DFT results

When the reaction Ru(dmbd)(CO)3* → Ru(dmbd)(CO)2* + CO* on Ru(0001) precovered with 3.8 CO per nm² (1.59 nm² cell, dmbd: 2,3-dimethylbutadiene) is calculated with rev-vdW-DF2, the Ru-C bond length in the transition state (breaking bond) is 2.47 Å, the magnitude of the imaginary vibrational wavenumber at the saddle point, slab kept rigid is 71 cm^-1, the net adsorbate charge at the transition state from Bader analysis is -1.01 e and the ZPVE correction to the forward barrier height is 0.09 eV.

We ran rev-vdW-DF2 on the reaction RuCp2* + H* → Ru(Cp)* + CpH* on Al-terminated RuAl(100) precovered with 16.1 H per nm² (lateral cell area: 1.61 nm²) (remark: DFT didn't follow the whole path) and found that its Ru-C bond length in the transition state (breaking bond) is 2.30 Å, its d(C–H) at the transition state for the incipient bond is 2.56 Å, its magnitude of the imaginary vibrational wavenumber at the saddle point, slab kept rigid is 73 cm^-1, its net adsorbate charge at the transition state from Bader analysis is -1.78 e and its ZPVE correction to the forward barrier height is -0.16 eV.